DFT (PBEsol) predicts that MgCdZn2O4 in I-42m has a formation energy per atom of -1.6 eV atom⁻¹.
DFT-LDA predicts that In6N3S2O in C2/m (remark: doubtful: it includes the strain energy of another functional's geometry) has a formation energy per atom of -0.3 eV atom⁻¹.
DFT (PBEsol) predicts that tetragonal Cs1 Cu1 Na4 O2 Se1 in P4/mmm has a formation energy per atom of -1.0 eV atom⁻¹.
HSE06 hybrid DFT gives ZrRuNiMg in F-43m a formation energy per atom of -0.4 eV atom⁻¹.
DFT-LDA gives hexagonal Au1 Ba1 Sn1 in P63/mmc a formation energy per atom of -0.7 eV atom⁻¹.
RPA@r2SCAN gives orthorhombic Ni2 Sc2 Si1 in Immm a formation energy per atom of -0.7 eV atom⁻¹.
r2SCAN meta-GGA predicts that Sc2SSe2 in Immm has a formation energy per atom of -2.0 eV atom⁻¹.
PET-OMAD-S (machine-learned potential) predicts that cubic Ag3 Nb1 S4 in I-43m has a formation energy per atom of -0.3 eV atom⁻¹.
optB88-vdW gives chalcopyrite MgSnP2 a formation energy per atom of -0.4 eV atom⁻¹.
PBEsol+D3(BJ) gives monoclinic As1 Ge2 Hg2 P3 in C2 (remark: doubtful: it includes the strain energy of another functional's geometry) a formation energy per atom of 0.0 eV atom⁻¹.
MACE-MPA-0 (machine-learned potential) predicts that orthorhombic Be1 Se2 Zn1 in Pmc21 has a formation energy per atom of -0.7 eV atom⁻¹.
r2SCAN+D3(BJ)-ATM gives hexagonal Lu1 Na1 O2 in P63/mmc a formation energy per atom of -3.1 eV atom⁻¹.
WC predicts that cubic Au1 Bi1 F6 in Fm-3m (remark: doubtful: it includes the strain energy of another functional's geometry) has a formation energy per atom of -1.6 eV atom⁻¹.
r2SCAN+D3(BJ)-ATM gives monoclinic Ca1 Se4 Zn3 in Pm (remark: doubtful: it includes the strain energy of another functional's geometry) a formation energy per atom of -1.1 eV atom⁻¹.
PBEsol+D3(BJ) predicts that orthorhombic S1 Se1 Si1 in I212121 has a formation energy per atom of -0.6 eV atom⁻¹.
DFT-LDA predicts that tetragonal Al1 Ga2 In2 N5 in I-4m2 (remark: doubtful: it includes the strain energy of another functional's geometry) has a formation energy per atom of -0.7 eV atom⁻¹.
MACE-MPA-0 (machine-learned potential) predicts that monoclinic Na1 Nb3 O8 in C2/c has a formation energy per atom of -2.7 eV atom⁻¹.
optB88-vdW gives ScPtPdIn in F-43m a formation energy per atom of -0.9 eV atom⁻¹.
r2SCAN+D3(BJ)-ATM gives orthorhombic La1 Mg1 N1 O1 in Pmc21 a formation energy per atom of -2.1 eV atom⁻¹.
vdW-DF-cx gives tetragonal Ba2 O6 Sn1 Zr1 in I4/m a formation energy per atom of -3.1 eV atom⁻¹.
PET-OMat-S+D3(BJ) (machine-learned potential) predicts that HfZr3Cl8 in R3m has a formation energy per atom of -1.9 eV atom⁻¹.
optB88-vdW predicts that rhombohedral Hf1 Mo1 S4 in R3m has a formation energy per atom of -1.3 eV atom⁻¹.
RPA@r2SCAN predicts that Ta2Ru in I4/mmm has a formation energy per atom of -0.3 eV atom⁻¹.
DFT (PBEsol) predicts that rhombohedral Br6 Cs1 In2 Y1 in R3 has a formation energy per atom of -1.5 eV atom⁻¹.
r2SCAN meta-GGA predicts that monoclinic Cr10 Cu1 Mn1 in C2/m (remark: doubtful) has a formation energy per atom of 0.1 eV atom⁻¹.
HSE06 hybrid DFT gives trigonal C3 Ta2 V3 W1 in P3m1 a formation energy per atom of -0.6 eV atom⁻¹.
r2SCAN+D3(BJ)-ATM predicts that Na5InO4 in C2/m (remark: doubtful: it includes the strain energy of another functional's geometry) has a formation energy per atom of -1.5 eV atom⁻¹.
r2SCAN meta-GGA predicts that cubic Ag1 Al1 F6 Tl2 in Fm-3m has a formation energy per atom of -2.6 eV atom⁻¹.
SevenNet-l3i5 (machine-learned potential) gives Rh2AgIn3 in P4/mmm a formation energy per atom of -0.3 eV atom⁻¹.
DFT (PBEsol) gives tetragonal Al5 Co1 Ti1 in P4/mmm a formation energy per atom of -0.4 eV atom⁻¹.
r2SCAN meta-GGA gives tetragonal Ag1 Hf1 Pt1 Zn1 in I-4m2 a formation energy per atom of -0.5 eV atom⁻¹.
LAK gives orthorhombic Al1 Bi1 O4 in Cmcm (remark: doubtful: it includes the strain energy of another functional's geometry) a formation energy per atom of -1.7 eV atom⁻¹.